* cubic strontium titanate (#221), Zn-for-Ti substitution: r²SCAN with HSE06 band edges + a polaron self-interaction correction (remark: may be too deep; a charge may not be stable; the host's gap is unsure; the carriers probably lie mostly on the host's atoms) transition level above valence band (-1/-2) 0.46 eV, transition level below conduction band (-1/-2) 2.87 eV
* Ba-doped monoclinic ZrO2 (P21/c) with Ba on 3.12% of cation sites and charge-compensating vacancies on 1.56% of O sites, +3% biaxial strain relative to the polar phase's (111) plane, lowest-energy orientation for this phase, one Zr31BaO63 SQS cell: r²SCAN+rVV10 density 5.942 g/cm³, effective polar phonon frequency 329 cm-1
* C (Fd-3m), As on C's site next to a vacancy of C, charge +1, spin 1, about D3d symmetry, nucleus: C with 3 C at 1.51 to 1.54 Å and 1 As at 2.02 Å, with the most spin, mean of 6 alike: PBEsol on HSE06 geometries isotropic ¹³C hyperfine coupling a 20.2 MHz, axial ¹³C hyperfine coupling b (A∥ = a + 2b) 8.94 MHz, net spin on the atom (in its Voronoi cell) 0.155 electrons
* fragmentation of surface-bound SiBr2N(CH3)2 into surface-bound N(CH3)2 and SiBr2 on the silicon-terminated (10-11) face of MoSi2 in its hexagonal form: optB88-vdW//rev-vdW-DF2 (remark: not checked against measurements) reaction energy (each species adsorbed separately) -0.23 eV
* electron-induced dipolar dissociation of gaseous MnOBr2 into Br⁻ and rearranged MnOBr⁺: CCSD(T)//ωB97X-D3(BJ) (remark: not checked against measurements; some of this molecule's thresholds have a large triples correction; spin-contaminated) thermochemical threshold energy at 0 K 8.59 eV
* SiBr2* dissociation into SiBr* and Br* on Si-terminated C54 TiSi2(111) with 17.6 Si adatoms per nm², supercell area of 1.36 nm²: rev-vdW-DF2 (remark: this method missed its lab check on clean surfaces' barriers; the layer has a lower arrangement that the search missed; the barrier may be far too high, as the path may not begin at the reactant's lowest pose; the surface itself rearranges; the layer rearranges into a lower form than its reference; the search may have missed a lower arrangement of the layer) energy of the transition state relative to the gas-phase reactant -2.45 eV
* Ta(CH3)3Cl2* + AlI3* → Ta(CH3)3Cl* + AlClI3* on Al3Ta(110) (Al termination): r²SCAN+rVV10//rev-vdW-DF2 (remark: the same calculation in rev-vdW-DF2 missed its lab check; an adsorbed state has a lower form, perhaps behind a barrier; no saddle was found on the path; further bonds break past the saddle) energy of the proposed path's top above the separately adsorbed reactants 0.72 eV
* TiF4 on amorphous SiO2 with 4.1 OH/nm², coverage 0.69 × 10¹⁴ cm⁻², molecular state: r²SCAN+rVV10 (remark: one small patch, and a learned potential made the glass; the surface is metastable, as it has a lower form) shortest bond from adsorbate Ti to surface O 2.21 Å, shortest hydrogen bond (O-H···F, from the surface's H to the acceptor) 1.89 Å, largest change in Ti-F bond length on adsorption 0.119 Å
* one oxygen atom introduced into the amorphous Ti35Al15N50 structure, averaged over cells, excluding ZPE: RPBE on rescaled r²SCAN geometries (remark: not checked against measurements; the glass itself settled at a saddle, which makes this unsure; a most stable site has a host atom moved to another place, and a lower one may have been missed; leaves out a cell with no converged saddle; for H in metallic glasses such barriers are mostly above the measured ones; a learned potential made the glass) activation energy of diffusion 2.90 eV
* neutral Ar atom interacting with a neutral Ge atom in vacuum, different orbitals for different spins, lowest state found: scalar-relativistic r²SCAN expectation value of S² (0.5 Å apart) 6.01, expectation value of S² (0.6 Å apart) 2.01, expectation value of S² (0.7 Å apart) 2.01, expectation value of S² (0.8 Å apart) 2.01, expectation value of S² (0.9 Å apart) 2.01, expectation value of S² (1 Å apart) 2.01
* C2H6 on fluorinated monoclinic ZrO2(-111) with 18.0 F/nm², coverage 0.75 × 10¹⁴ cm⁻², molecular state: r²SCAN+rVV10 (remark: the surface is metastable, as it has a lower form) shortest nonbonded distance from adsorbate H to surface Zr 2.93 Å, largest change in C-H bond length on adsorption 0.006 Å, largest change in C-C bond length on adsorption -0.001 Å
* amorphous InGaZnO4 quenched at 3 K/ps, Zn atom (bonded to 4 O at 1.89 to 2.07 Å), quenched structure 2, no defects: HSE06 on r²SCAN geometries (remark: such values missed their lab check; a learned potential made the glass) quadrupole coupling C_Q of ⁶⁷Zn -23.7 MHz
* zinc blende Al0.67Sc0.33N with Mg on 18.8% of the cation sites and compensating vacancies on 6.25% of the N sites, stress-free, one quasi-random Al23Sc16Mg9N45 cell: r²SCAN+rVV10 effective coordination number of Al 3.7, mean bond length of Al 1.895 Å, effective coordination number of Sc 3.9, mean bond length of Sc 2.076 Å, effective coordination number of Mg 3.3, mean bond length of Mg 2.036 Å
* MoO2Cl2(ads) on freestanding ML-WS2, coverage 0.72 × 10¹⁴ cm⁻², molecular state: r²SCAN+rVV10 (remark: not checked against measurements) adsorption energy (negative if bound) -0.41 eV
* otherwise H-covered Si(001) with a (2×1) reconstruction, reaction Br* + H* → HBr(g) (recombinative desorption) at neighbouring atoms of two dimers in one row (Si-Br and Ge-H), 2.36 nm² supercell: rev-vdW-DF2//r²SCAN+rVV10 (remark: not checked against measurements) reaction energy (to the separated products) 2.81 eV
* wurtzite Al0.83Sc0.17N with Gd on 4.17% of the cation sites, stress-free, one quasi-random Al38Sc8Gd2N48 cell: HSE longitudinal sound speed along c at open circuit 9.24 km/s